DFT results

AlGa$_7$O$_{12}$ (P$\bar{1}$, #2) was studied in r2SCAN, where its O 2p electron count per atom (filled states) equals 5.0 and its centre of gravity of the occupied O 2p states with respect to the top of the valence band equals -2.50 eV.